Simulation summary

sapphire (Al2O3), C at the O position paired with Si at the Al position, lowest-energy configuration for each charge state by DD-r²SCAN (remark: the supercell may bias an open shell's anisotropy; not checked against measurements) -> P_min (q = +1, EF at VBM), lowest principal value of the elastic dipole tensor Pij (P > 0 for expansion) -2.2 eV, middle eigenvalue of the elastic dipole tensor, charge state +1, EF at the valence band maximum (positive for lattice expansion) 1.4 eV, largest principal value of the elastic dipole tensor in charge state +1 with the Fermi level at the VBM (positive for lattice expansion) 13.0 eV
monoclinic HfO2 in P21/c, Al at the Hf position paired with the Cu interstitial, lowest-energy configuration for each charge state by r2SCAN meta-GGA (remark: the supercell may bias an open shell's anisotropy; not checked against measurements) -> P_min (q = +1, EF at VBM), lowest principal value of the elastic dipole tensor Pij (P > 0 for expansion) -6.8 eV, middle eigenvalue of the elastic dipole tensor, charge state +1, EF at the valence band maximum (positive for lattice expansion) 2.6 eV, largest principal value of the elastic dipole tensor in charge state +1 with the Fermi level at the VBM (positive for lattice expansion) 4.4 eV
zinc-blende GaAs, Ga antisite on the As site paired with O at the As position, lowest-energy configuration for each charge state by r2SCAN meta-GGA -> lowest principal value of the force dipole tensor at defect charge q = 0 (positive when it dilates the crystal) -11.1 eV, intermediate principal elastic dipole component, charge 0 (sign convention: positive = expansive) -7.8 eV, highest principal component of the elastic dipole tensor, P_max (charge state 0, positive for expansion of the host) 5.1 eV